Formula  Space group  Case  Theory  Computed band gap Eg [eV]  experiment
ZnAlBO₄  #82  at p = 8 GPa  DD-r²SCANH  8.4  -
hexagonal Ga₂S₃  -  (112̄0) biaxial strain, ε∥ = +2%, ε⊥ = 0  HSE06 hybrid DFT  2.8  unstrained Ga2S3 (Cc): band gap = 3.2 eV
La₄ZnIn  #123  -  DFT (PBEsol)  0.0  -
Ag₄CuAu₃Sb₄  #121  -  HISS  0.0  -
Hg4Te3Se  P-43m  -  PBEsol+D3(BJ)  0.0  -
Ba₃BeN₂O  #123  -  DFT (PBEsol)  0.4  -
CrPd₂  #69  -  HSE06 hybrid DFT  0.0  -
Ag₂Ga₂GeO₆  #12  at p = 9 GPa  HSE06 hybrid DFT  2.6  -